{"formula": "calcite-type sodium nitrate", "xc": "r2SCAN+rVV10", "magnetization M [μ_B/atom]": 0.00}
{"formula": "TaCoSi", "sg": "Pnma", "xc": "r2SCAN", "atomic volume [Å3/atom]": 13.0}
{"formula": "Co4Ga3Ge", "sg": "R3", "xc": "r2SCAN", "spin polarization of the current (negative for minority spin) [%]": 47, "minimum plasma frequency over all directions [eV]": 2.31, "ħω_p (largest principal component) [eV]": 2.33, "ρ_0λ [10⁻¹⁶ Ω m²]": 21.0, "(ρλ)_min (best transport axis) [10⁻¹⁶ Ω m²]": 20.1, "worst-axis ρλ product [10⁻¹⁶ Ω m²]": 21.5}
{"formula": "Ir3Si(112) surface", "sg": "Cmcm", "xc": "the study of adsorption in HSE06 (starting from r2SCAN's structures)", "E_ad of H using HSE06 [eV]": -0.762}
{"formula": "AgPtAsS2", "sg": "Cmc2_1", "xc": "r2SCAN", "calculated E_gap [eV]": 0.24}
{"formula": "PrBi7Sn6O24(114) surface", "sg": "P1", "xc": "r2SCAN", "remark": "may be polar", "γ_surf [J m-2]": 1.00}
{"formula": "Ti2ZnO(010) surface", "sg": "Cmcm", "xc": "r2SCAN", "work function φ [eV]": 3.26}
{"formula": "Sr7Mn4AlSb4O24", "sg": "P1", "xc": "r2SCAN", "remark": "the magnetic order is undecided", "maximum on-site magnetic moment [μ_B]": 3.64, "μ_0M_s [T]": 0.01, "magnitude of the spin polarization at the Fermi level [%]": 46, "E(lowest non-FM order) − E(FM) [meV per magnetic atom]": -7}